## low-density amorphous InGaZnO4 (4.75 g/cm³), Ga atom (neighbours O at 1.83, 1.83, 1.84 and 1.86 Å; nearest metal In at 2.98 Å; 3.48 Å from the defect) at interstitial H (charge 0; as H on metal; nearest metals Zn at 1.6 Å, Ga at 3.5 Å, Ga at 4.1 Å, Ga at 4.2 Å and In at 4.4 Å)
r2SCAN results
remark: a learned potential made the glass; this form is never the stable one in HSE06
N_s↑ − N_s↓ in the atom's PAW sphere: -0.002 electrons
p component of the local spin magnetization in the PAW sphere: -0.002 electrons
n_d↑ − n_d↓ in the atom's PAW sphere: 0.003 electrons